Computed values

Within DFT-PBEsol, a neutral Li vacancy defect in F6Li2V (P42/mnm, no. 136) (periodic cell with 36 atoms) is found to have a total spin moment per cell of 3 μB and a largest local magnetic moment (spin contribution) of 0.746 μB.